Simulation summary

bare Cu(111) against SiOCH (modelled by methylated amorphous SiO2 with 2.8 Si-CH3 and 1.4 OH per nm²), initial uptake of RuO4 after the inhibitor 1,3-dimethylimidazol-2-ylidene (100 Pa; a layer with a one-molecule gap in each cell wherever it stays), precursor at 10 Pa; transition-state theory on optB88-vdW//r²SCAN+rVV10 (no better than guessing on published processes) (remark: r2SCAN+rVV10 missed its lab check on sticking probabilities; first steps on ideal surfaces, not a film's selectivity; one patch of a glass that a learned potential made; the slab may have a lower form; this approach missed its lab check on selectivity; uptake on Cu(111) may be too high; uptake on SiOCH may be too low); lg of the substrate-to-substrate uptake rate ratio, Cu(111) divided by SiOCH, T = 250 °C: 10.5; lg of the substrate-to-substrate uptake rate ratio, Cu(111) divided by SiOCH, T = 350 °C: 9.5